Simulation summary

| Formula | Space group | Functional | Remark | Result |
|---|---|---|---|---|
| GaTi<sub>5</sub> | Cmmm | r2SCAN+SOC | - | density of states within about 0.4 eV of the Fermi level 1.182 states/eV per atom |
| GePb<sub>2</sub>Si<sub>7</sub> | R3m | DFT-PBEsol | - | energy of formation 0.27 eV per atom |
| AlRu<sub>2</sub>Ti<sub>3</sub> | Amm2 | DFT-r2SCAN | - | density of states within about 0.4 eV of the Fermi level 1.001 states/eV per atom; highest zone-centre vibration of the computed cell 363.7 cm⁻¹; energy of mixing from RuAl2 and RuTi2 in the I4/mmm structure 20.48 meV/atom |
| SrCa2PbTe4 | P2/m | DFT-PBEsol | doubtful | mean electron mass 0.38 electron masses |